| formula | symmetry | case | method | remark | surface energy [J/m2] |
|---|---|---|---|---|---|
| scandium vanadium iridium boride Sc2VIr5B2 | P4/mbm | (311) surface, another cut | r²SCAN | - | 2.27 |
| (001)-oriented MgCu2GeSe4 surface | I-42m | - | r²SCAN | may be polar | 0.97 |
| (010)-oriented CrB-type NiZr surface | - | no spin | r²SCAN | - | 1.65 |
| sodium lead telluride NaPb3Te4 | Cmmm | (201) surface | r2SCAN+rVV10 | - | 0.31 |
| bismuth tantalum oxide Bi4Ta2O11 | P-1 | (010) surface | r²SCAN | - | 0.59 |
| lanthanum antimonide LaSb2 | Cmce | (112) surface | r2SCAN+rVV10 | - | 0.78 |
| (101)-oriented Sc4As2O surface | I4/mmm | - | r2SCAN+rVV10 | - | 1.15 |
| (11-20)-oriented intermetallic Pr2PdZn16 surface | R3m | - | r²SCAN | - | 1.25 |
| rubidium tantalum nickel selenide Rb2TaNiSe4 | C2/c | (201) surface | r2SCAN+rVV10 | - | 0.27 |
| CsAg2BiS3 | P21/c | (110) surface | r²SCAN | - | 0.21 |
| La5RuSn2 | Pbam | (201) surface | r2SCAN+rVV10 | - | 0.90 |
| (001)-oriented intermetallic NbPt surface | Pmma | - | r²SCAN | - | 2.11 |
| (101)-oriented intermetallic ZrZnAl2 surface | P4/mmm | - | r2SCAN+rVV10 | - | 2.09 |
| (0001)-oriented intermetallic Nb2ReMn3 surface | P6_3/mmc | - | r²SCAN | - | 2.80 |
| (102)-oriented MgBaPF surface | P4/nmm | - | r²SCAN | - | 0.59 |
| (010)-oriented intermetallic FeCo6In3 surface | P2_1/m | - | r²SCAN | - | 1.39 |
| (010)-oriented NiSr2TeO6 surface | P-1 | - | r²SCAN | - | 1.16 |
| MgInF5 | C2/c | (001) surface | r²SCAN | perhaps lowered by a distortion | 0.26 |
| La7ScTa8O8N16 | P1 | (01-1) surface | r²SCAN | - | 1.53 |
| barium yttrium fluoride Ba3Y2F12 | P4/mbm | (201) surface | r²SCAN | - | 0.47 |
| In4Se3S2 | C2/m | (100) surface | r2SCAN+rVV10 | - | 0.29 |
| (012)-oriented AlZnSbTe surface | Pmm2 | - | r2SCAN+rVV10 | may be polar | 0.68 |
| hafnium nitride Hf8N7 | Fm-3m | (100) surface | r²SCAN | - | 1.66 |
| (105)-oriented intermetallic Nb2Sn surface | I4/mmm | - | r²SCAN | - | 1.89 |
| copper chromium oxide Cu5Cr2O10 | P-1 | (001) surface | r2SCAN+U+rVV10 | - | 0.46 |
| silver mercury tin sulfide Ag2HgSnS4 | Pmn2_1 | (120) surface | r2SCAN+rVV10 | perhaps lowered by a distortion | 0.32 |
| (001)-oriented La2GeS surface | I4_1/amd | - | r²SCAN | - | 0.64 |
| (10-1)-oriented SrCa3Ni4S8O32 surface | C2 | - | GGA-PBEsol | - | 0.56 |
| scandium vanadium oxide ScVO4 | Cmcm | (111) surface | r2SCAN+U | - | 0.85 |
| (010)-oriented wurtzite-derived Zn2SbN3 surface | - | - | r²SCAN | - | 1.34 |
| calcium iron oxide CaFe3O5 | Cmcm | (110) surface | r²SCAN | - | 1.03 |
| (111)-oriented pyrochlore Hf2Gd2O7 surface | - | - | r²SCAN | - | 1.17 |